{"formula": "Ta2GaC", "sg": "R3m", "xc": "PBEsol", "elastic stiffness constant C13 [GPa]": 148.6, "elastic stiffness constant C33 [GPa]": 341.3, "elastic stiffness constant C44 [GPa]": 150.2, "directionally averaged bare plasma frequency [eV]": 5.010, "free-carrier plasma energy in the ab plane [eV]": 5.865, "c-axis unscreened plasma energy [eV]": 2.549}